When a Zn atom (bonded to 4 O; 3.54 Å from the defect) at interstitial H (charge +1; as a hydroxyl; nearest metals Ga at 2.3 Å, Zn at 2.6 Å, Zn at 2.8 Å, Ga at 3.3 Å and In at 3.5 Å) in amorphous InGaZnO₄ with a low mass density of 5.24 g cm⁻³ is calculated with HSE06 on r2SCAN geometries (remark: such values missed their lab check; a learned potential made the glass), the quadrupole coupling C_Q of ⁶⁷Zn is -17.9 MHz.
We ran r2SCAN meta-GGA on layered hexagonal (held flat) AlN with Zn on 12.5% of the cation sites and Si on 12.5% of the cation sites (stress-free, one quasi-random Al36Zn6Si6N48 cell) (remark: not checked against measurements) and found that its energy relative to the wurtzite phase is 298.2 meV per formula unit.
When Al on Si's site next to interstitial Cr in diamond cubic Si (space group Fd-3m) (charge +1, spin 2, about Cs symmetry, nucleus: Cr with 1 Al at 2.48 Å and 9 Si at 2.53 to 2.83 Å, part of the defect and with the most spin) is calculated with r2SCAN on HSE06 geometries (remark: not checked against measurements), the quadrupole coupling eQVzz/h of ⁵³Cr is 12.0 MHz.
We ran transition-state theory on optB88-vdW//r2SCAN+rVV10 on (cyclopentadienyl)tris(dimethylamido)hafnium adsorbed on a full inhibitor layer of HCOOH (bound by HCOOH → CHO2* + ½ H2; 7.6 per nm²), less one molecule per cell, on bare Ru(0001) (1.57 nm² cell, gas at 10 Pa) (remark: not checked against measurements; with estimated vibrations) and found that its log10 of the equilibrium fractional coverage by the intact molecule, ignoring reactions (250 °C) is -4.6.
When phosphorus at an interstitial site in B₄C (space group Cm) is calculated with r2SCAN with HSE06 band edges (remark: a lower state may be missing; a charge may not be stable; the host's gap may be too narrow), the transition level above valence band (-1/-3) is 3.56 eV and the transition level below conduction band (-1/-3) is 0.23 eV.
We ran r2SCAN+rVV10//rev-vdW-DF2 on the reaction 9 NiSi2(s) + Ni(tmeda)Cl2(g) → 1/2 Si3N4(s) + 10 NiSi(s) + 6 SiC(s) + 1/2 SiCl4(g) + 8 H2(g) (tmeda: tetramethylethylenediamine) (remark: this method missed its lab check, putting depositions too far uphill) and found that its electronic reaction energy is -6.21 eV, its reaction free energy with each gas at 1 bar (200 °C) is -11.88 eV, its reaction free energy with each gas at 1 bar (300 °C) is -12.68 eV and its reaction free energy with each gas at 1 bar (400 °C) is -13.50 eV.
When the reaction SiH2F2* → SiH2F* + F* on Ru/Si-terminated CsCl-type RuSi(110) is calculated with harmonic transition-state theory on optB88-vdW//rev-vdW-DF2 (remark: the same calculation in rev-vdW-DF2 missed its lab check on barriers; it probably has a faster way to split), the log10 of the forward rate constant in s⁻¹ (200 °C) is 1.2, the log10 of the forward rate constant in s⁻¹ (300 °C) is 3.2, the log10 of the forward rate constant in s⁻¹ (400 °C) is 4.7, the log10 of the backward rate constant in s⁻¹ (300 °C, per site at unit coverages) is 7.8 and the log10 of the reaction probability per collision from the gas (300 °C) is -1.2.
When a C atom (bonded to F and 2 C, and to Ir of the surface; one of 2 alike) of intact adsorbed hexafluorobutadiene on bare Ir(111) (coverage 0.98 per nm²) is calculated with r2SCAN+rVV10, the bond length C-F is 1.37 Å, the shortest bond length C-C is 1.51 Å, the longest bond length C-C is 1.53 Å, the bond length C-Ir (to the surface) is 2.11 Å and the height above the adsorbate-free surface's top heavy atom is 2.0 Å.
We ran B2GP-PLYP-D3(BJ)//ωB97X-D3(BJ) on the gas-phase ion-pair formation e⁻ + CH2NH2 → CH2=NH⁺ + H⁻ + e⁻ (parent molecule: aminomethyl radical) (remark: not checked against measurements) and found that its thermochemical threshold energy at 0 K is 10.90 eV.
When an O atom (bonded to 4 In; 2.83 Å from the defect) at an O vacancy holding one H (charge +1; as H on metal; the missing O was bonded to 1 In and 2 Ga; nearest metals Ga at 1.8 Å, In at 2.0 Å, Ga at 2.7 Å, Ga at 3.0 Å and In at 3.2 Å) in amorphous In-Ga oxide (In:Ga = 1:1) is calculated with HSE06 on r2SCAN geometries (remark: such values missed their lab check; a learned potential made the glass), the quadrupole coupling C_Q of ¹⁷O is 1.83 MHz.
We ran r2SCAN ΔSCF on r2SCAN+rVV10 geometries on an F atom (bonded to Si of the surface; F-surface Si 1.65 Å) of reacted XeF2 (split into Xe (with no bond to the surface) and 2 × F (on Si)) on amorphous Si₃N₄ (NH₂: 4.3 nm⁻², NH: 4.3 nm⁻²) (coverage 0.86 per nm²) (remark: its lab check passed, but had no case like this; one small patch, and a learned potential made the glass; the surface is metastable, as it has a lower form; other products may be lower) and found that its core-level F 1s binding energy (from the vacuum level of the adsorbate-free surface, calibrated to one measured line) is 689.14 eV.
When the reaction O-[C4H12NSi]* + Ru(EtCp)(NC4H4) → O-Ru(NC4H4)* + [C4H12NSi]EtCp (Ru(EtCp)(NC4H4) = (ethylcyclopentadienyl)(pyrrolyl)ruthenium) at a full inhibitor layer of bis(dimethylamino)dimethylsilane (bound by SiMe2(NMe2)2 + H* → SiC4H12N* + C2H7N; 2.1 per nm²), less one molecule per cell, on amorphous SiO₂ film surface with an areal OH density of 4.1/nm² (1.45 nm² cell) is calculated with ωB97M-V//r2SCAN+rVV10 (remark: not checked against measurements; from a constrained structure, not a true saddle; one patch of a glass that a learned potential made; the reference layer relaxed to a lower form; the slab has a lower form), the transition-state energy (relative to the separated reactants) is 3.97 eV and the activation barrier (from the adsorbed state) is 5.06 eV.
When SiH₃SiH₂SiH₂(ads) → SiH₃SiH₂(ads) + SiH₂(ads) on IrSi(011) with Si termination, axes b < a < c is calculated with optB88-vdW//rev-vdW-DF2 (remark: the same calculation in rev-vdW-DF2 missed its lab check; an adsorbate has partly split; a lower path, on which other bonds change too, may exist), the activation barrier from the adsorbed reactant is 0.65 eV.
When gaseous ZnH(SMe) is calculated with PBE0-D3(BJ), the Zn-H distance (centre to ligand) is 1.516 Å, the Zn-S distance (centre to ligand) is 2.151 Å, the intrinsic atomic orbital charge on the central Zn is 1.10 e and the Bader charge on the central Zn is 0.78 e.
When As on O's site in monoclinic HfO2 (space group P21/c) (on the O site with 4 Hf neighbours at a mean 2.20 Å, net spin 1 μB at charge +4 and 0 μB at charge +3) is calculated with r2SCAN meta-GGA (remark: it has rearranged away from the named sites; one charge is never the lowest (negative U)), the mass-weighted displacement ΔQ between the charge states (+4/+3) is 2.38 amu^½ Å and the largest displacement of an atom between the charge states (+4/+3) is 0.10 Å.
When substitutional Sn on Ni sites at the Σ3 (112)[11̄0] STGB in CsCl-structured NiAl (4.98 solute atoms per nm²) is calculated with r2SCAN + Landauer transport (remark: this method missed its lab check on pure metals' clean boundaries; the solute changed the boundary's structure; may not be converged), the specific resistance added to the clean boundary's is 0.429 fΩ m², the specific resistance is 0.720 fΩ m², the mean electron reflection probability is 43.0 % and the Landauer conductance per area is 0.5970 ×10¹⁵ S/m².